Simulation summary

## GaHgVZn [I4/mmm]
HSE06 results
remark: doubtful: it includes the strain energy of another functional's geometry
ΔHf: 0.06 eV per atom

## Ag2CaS4Sn [I222]
PET-OMAD-S (machine-learned potential) results
remark: doubtful: it relaxed to a cell whose proportions differ from the given one's by over 8%
ΔHf: -0.68 eV per atom

## Cu2Si2U [P4/nmm]
PET-OMat-S (machine-learned potential) results
ΔHf: -0.25 eV per atom

## TiMo15 [Pm-3m]
HSE06 results
ΔHf: -0.05 eV per atom

## AlBiSSi [P3m1]
RPA@r2SCAN results
ΔHf: -0.39 eV per atom

## Cd3SeTe2 [I4/mmm]
r²SCAN results
ΔHf: -0.46 eV per atom

## MoPt3Si2 [P4/mmm]
LDA results
ΔHf: -0.25 eV per atom

## CdH6Sr2 [I4/mmm]
LDA results
ΔHf: -0.46 eV per atom